Calculated properties

Fe3PbSb2 (P-6m2) was studied in r2SCAN, where its density of states within about 0.2 eV of the Fermi energy equals 0.463 states/eV per atom, its spin polarization near EF equals -28.43 % and its maximum site-projected spin moment equals 2.885 Bohr magnetons. trigonal ordered In₀.₂₅Ga₀.₇₅As₀.₂₅Sb₀.₇₅ (P3m1) (on the lattice of InGa3PSb3) was studied in PBEsol, where its density of states within about 0.2 eV of the Fermi energy equals 0.071 states/eV per atom. Within LDA (VWN), trigonal ordered SnSSe₀.₅Te₀.₅ (P3m1) is found to have a density of states within about 0.2 eV of the Fermi energy of 0.252 states/eV per atom. hexagonal Ta₄SiC₂Sb (P6̄m2) was studied in WC, where its density of states within about 0.2 eV of the Fermi energy equals 0.444 states/eV per atom.